Simulation summary

| formula | system | theory | remark | result |
|---|---|---|---|---|
| amorphous HfO2 with 6.7 OH/nm² | reaction EtOH → OEt* + H* (by O-H scission; EtOH = ethanol), surface cell area 1.19 nm² | optB88-vdW//r²SCAN+rVV10 | r2SCAN+rVV10 missed its lab check on barriers; one patch of a glass that a learned potential made | E_TS − E_IS, with the adsorbed state as initial state (IS) 0.60 eV; saddle-point energy relative to the isolated reactants -0.60 eV |
| otherwise hydrogen-terminated Ge(001) 2x1 surface | reaction H* + Cl* → HCl(g) (recombinative desorption) at the two atoms of one dimer (Ge-H and Sn-Cl), 2.56 nm² supercell | rev-vdW-DF2//r²SCAN+rVV10 | r2SCAN+rVV10 missed its lab check on barriers | barrier height 1.42 eV; activation energy of the reverse reaction starting from the adsorbed products 0.08 eV; overall activation energy, largest rise from any state to a later one, with desorption included 1.53 eV |
| clean anatase TiO2(101) | etch step NF3(g) → F (on 1 Ti) + F (on 2 Ti) + NF (on 1 O), which frees NOF (NF3 breaking its N-F bond), 1.16 nm² supercell | rev-vdW-DF2//r²SCAN+rVV10 | not checked against measurements | forward activation barrier starting from the adsorbed reactant 0.53 eV; ΔE_TS (relative to the separated reactants) 0.24 eV; reverse activation energy 3.92 eV; highest overall barrier between any state and a later state on the energy profile 0.53 eV |
| bare Cu(110) | etch step HF(g) → F (on 2 Cu) + H (on 3 Cu) (HF breaking its H-F bond), 1.08 nm² cell | r²SCAN+rVV10 | not checked against measurements | forward activation barrier starting from the adsorbed reactant 0.38 eV; ΔE_TS (relative to the separated reactants) 0.03 eV; reverse activation energy 1.05 eV |
| methylated amorphous SiO2 (a model of SiOCH), with 2.8 Si-CH3 and 1.4 OH per nm² | reaction C2H3O2* + H* → AcOH at a full inhibitor layer of acetic acid (bound by AcOH + OH* → C2H3O2* + H2O; 0.7 per nm²), 1.45 nm² cell | optB88-vdW//r²SCAN+rVV10 | r2SCAN+rVV10 missed its lab check on layers' densities and losses; a lower path may exist; one patch of a glass that a learned potential made; the products lie above the transition state; the saddle may be that of another motion; the slab may have a lower form | activation energy E_a 0.86 eV |
| AlN(0001) surface terminated by NH2 on three quarters of the top Al and by NH3 on the remaining quarter | reaction N-H* + HfCp(NMe2)3 → N-Hf(NMe2)3* + CpH (HfCp(NMe2)3 = (cyclopentadienyl)tris(dimethylamido)hafnium), surface cell area 1.00 nm² | HSE06-D3(BJ)//r²SCAN+rVV10 | r2SCAN+rVV10 missed its lab check on barriers; a lower path may exist; the polar slab has an unscreened field | E_TS − E_IS, with the adsorbed state as initial state (IS) 3.40 eV; saddle-point energy relative to the isolated reactants 2.57 eV |
| F-covered amorphous Al2O3 (7.2 F atoms/nm²) | ligand transfer F* + AlCl(CH3)2 → CH3* + AlFCl(CH3), which hands CH3 to a top Al atom (originally bonded to 2 O and 2 F), 1.11 nm² supercell | ωB97M-V//r²SCAN+rVV10 | r2SCAN+rVV10 missed its lab check on barriers; a higher saddle may lie on the way; one patch of a glass that a learned potential made; the surface is metastable, as it has a lower form | forward activation barrier starting from the adsorbed reactant 1.00 eV; ΔE_TS (relative to the separated reactants) -0.95 eV; E_a,rev (from the adsorbed products) 0.48 eV; overall energy barrier, desorption included (largest energy rise from any state to any later state) 1.82 eV |
| otherwise hydrogen-terminated Si(001) 2x1 surface | reaction B2H6(g) → BH3* + BH3(g) (dissociative adsorption; one BH3 stays on the C atom) at the two atoms of one dimer (bare Si and bare C), 2.36 nm² supercell | HSE06-D3(BJ)//r²SCAN+rVV10 | r2SCAN+rVV10 missed its lab check on barriers; the saddle covers only part of the step | surface reaction barrier from the adsorbed reactant, E_act 0.07 eV; energy of the transition state above the separated reactants -0.26 eV; overall activation energy, largest rise from any state to a later one, with desorption included 0.64 eV |